InGaZnO₄ with an amorphous structure, In atom (bonded to 6 O and 1 H; to 6 O without the defect; 2.25 Å from the defect) at an O vacancy holding one H (charge +1; as H on metal; the missing O was bonded to 1 In, 1 Ga and 2 Zn; nearest metals Ga at 2.0 Å, Zn at 2.2 Å, Zn at 2.4 Å, In at 3.0 Å and Ga at 3.1 Å) by r2SCAN meta-GGA (remark: such values missed their lab check, which had only other elements; a learned potential made the glass) → ¹¹⁵In nuclear quadrupole coupling constant (C_Q) 148 MHz, EFG asymmetry parameter η 0.42